Calculated properties

Calculations on AsMg2N3 (space group No. 36) with r²SCAN+rVV10 yield a W_ad on Ag(111) (r²SCAN+rVV10) of 1.03 J/m^2, a r2SCAN+rVV10 interfacial energy with Ag(111) of 1.79 J/m^2 and a wetting ratio W_ad/2γ with Ag(111) (r²SCAN+rVV10) of 0.44.
With r²SCAN+rVV10, we obtain for Hf3O8Ti (space group No. 2) a W_ad on Ag(111) (r²SCAN+rVV10) of 0.63 J/m^2, a r2SCAN+rVV10 interfacial energy with Ag(111) of 2.26 J/m^2 and a wetting ratio W_ad/2γ with Ag(111) (r²SCAN+rVV10) of 0.27.
Calculations on Cd2Ge2As3P (space group C2) (partner: Ag(111), face: (1 0 1)) with r²SCAN+rVV10 yield a W_ad on Ag(111) (r²SCAN+rVV10) of 1.33 J/m^2.